Ca2MgPd4Sb3 (space group P-4m2), neutral Pd vacancy (site 1 of 3), 30-atom cell; GAM; mean density of states in a window of roughly ±0.4 eV centred on EF: 0.497 states/eV per atom
W9NiSi6 (space group C2), neutral antisite Si on the W sublattice (15-fold site), 32-atom cell; r2SCAN+rVV10; mean density of states in a window of roughly ±0.4 eV centred on EF: 0.465 states/eV per atom
AlTiNbO6 (space group Cc), Cd incorporated on the Al sublattice, 1 in 4; r2SCAN+rVV10; ΔE_sub: 6.03 eV
MnAl (space group Pm-3m); OFR2; magnetic moment per atom: 0.95 μB per atom
LaIrPdAs2 (space group P4/nmm), Zr incorporated on the La sublattice, 1 in 8; vdW-DF2; mean density of states in a window of roughly ±0.4 eV centred on EF: 0.441 states/eV per atom
MgNi6As4 (space group P-6m2); PBEsol+DMFT; highest long-lived on-site d-electron moment in the paramagnetic (PM) phase: 0.068 μB; instantaneous d-shell moment (maximum over sites): 1.004 μB; quasiparticle mass renormalization: 1.292
Ca4O3F2 (space group C2/m); HSE06; calculated widest DOS gap near the Fermi level EF: 5.646 eV; calculated HOMO-LUMO gap: 5.646 eV
Ba6SSe5 (space group C2/m), Cl substituting for Se (site 2 of 3), 1 in 20; r²SCAN; ΔE_sub: 0.07 eV
InAlPSb (space group P3m1); PBEsol; ΔHf: -0.15 eV atom⁻¹
TiMo3 (space group Fm-3m), Sc substituting for Ti, 1 in 8; HSE06; mean density of states in a window of roughly ±0.4 eV centred on EF: 0.714 states/eV per atom
CaPdCuZn(11-20) (space group R3m), 6.4 Å film; r²SCAN; surface energy γ: 1.10 J m⁻²
ScZrCoZn (space group F-43m); r²SCAN; ΔHf: -0.25 eV atom⁻¹